Simulation summary

Cu(001) deposited on Al-terminated Ti2AlN(0001)
functional: r²SCAN+rVV10
work of separation: 3.53 J/m2
work of adhesion (capped at twice the metal surface energy): 3.53 J/m2
Young–Dupré contact angle: 41 degrees
interfacial separation: 1.95 Å

MnPd(110) (P4/mmm) with a TiSi2(001) (Fddd) overlayer
functional: r²SCAN+rVV10
work of separation: 3.13 J/m2
minimum interfacial distance: 2.36 Å
ΔΦ (film relative to the substrate): -0.46 eV